Simulation summary

Q: What does PBEsol give for GaCuAc2 [Fm-3m]?
A: The calculated energy band gap is 0.00 eV.

Task: estimate the HSE06 result for Sn2ZnNa6 [C2/m].
Answer: calculated energy band gap 0.17 eV

Experiment gives Mg2SiO4 (Pnma) a band gap of 8.4 eV (forsterite, single crystal).
Task: estimate the GW (G0W0@r2SCAN) result for forsterite (dimagnesium silicate).
Answer: calculated energy band gap 8.39 eV

Task: estimate the DD-RSH-CAM with spin-orbit coupling result for CuAu-ordered Ga0.5Al0.5As [P-4m2].
Answer: calculated energy band gap 1.90 eV